Calculated properties

When the IrCoAl2(110) surface (Fm-3m, cubic) (d_slab = 8.3 Å) is calculated with DFT (PBEsol), the electronic density of states near the Fermi level (within about 0.2 eV) is 0.625 states/eV per atom. We ran PET-MAD-S 1.6+D3(BJ) (machine-learned potential) on TlGaGe2Te2 (R3m, rhombohedral) and found that its lowest zone-center optical phonon frequency (negative if imaginary) is 30.69 1/cm. We ran DFT (PBEsol) on the neutral Si self-interstitial (Si(i)) in HfTi3Si4 (Pm, monoclinic) (32-atom host supercell) and found that its electronic density of states near the Fermi level (within about 0.4 eV) is 0.433 states/eV per atom. When SnSiGeC (Pmm2, orthorhombic) is calculated with DFT-LDA, the electronic density of states near the Fermi level (within about 0.4 eV) is 0.310 states/eV per atom. When the Ag(111) surface (Fm-3m, cubic) (d_slab = 9.6 Å) is calculated with SCC-DFTB (tight binding), the surface energy γ is 1.1 J/m². As measured, Ag (Fm-3m) has a mean surface energy of 1.14 J/m². We ran PET-MAD-S 1.6 (machine-learned potential) on the (110) surface of cubic BAs (F-43m) (5.1 Å film) and found that its surface energy γ is 1.6 J/m². When Al replacing Si (Al(Si)) (6-fold site) in Si3N4 (I4_1/amd, tetragonal) (1/12 substitution) is calculated with LAK (remark: doubtful: the moment doesn't fit the electron count, so bands are partly filled on this k-mesh), the net μ_spin per cell is 0.592 μ_B and the maximum atom-resolved spin moment is 0.077 μ_B. We ran DFT (PBEsol) on Si replacing Sb (Si(Sb)) in BaSb2O6 (P-31m, trigonal) (1/6 substitution) and found that its length of lattice vector a is 5.249 angstrom, its lattice parameter c is 5.775 angstrom, its mean distance between the dopant and its 6 nearest neighbours is 1.799 angstrom and its volume change per atom is -3.602 %. When Pb2MoO5 (C2/m, monoclinic) is calculated with DFT (PBE), the average distance d_avg from Mo to the 4 nearest atoms is 1.783 angstrom. We ran BLYP on Pb2Bi2Fe2ZrTiO12 (C2) (remark: not the ground state; doubtful) and found that its directional harmonic mean hole mass ⟨1/mh*⟩⁻¹ is 3.364 m_0. When Sr (Im-3m) is calculated with DFT (PBE), the electronic density of states near the Fermi level (within about 0.4 eV) is 1.364 states/eV per atom, the Voigt–Reuss–Hill shear modulus is 5.29 GPa, the isotropic Young's modulus in the Voigt–Reuss–Hill (VRH) scheme is 13.79 GPa, the c11 is 13.06 GPa, the c12 is 10.94 GPa and the c44 is 12.99 GPa. Measurements on Sr (Fm-3m) find a shear modulus of 6.03 GPa and a Young's modulus of 15.7 GPa. We ran PET-MAD-S 1.6 (machine-learned potential) on the (11-20) surface of δ-WN (P-6m2) (7.1 Å film) and found that its surface energy γ is 2.0 J/m².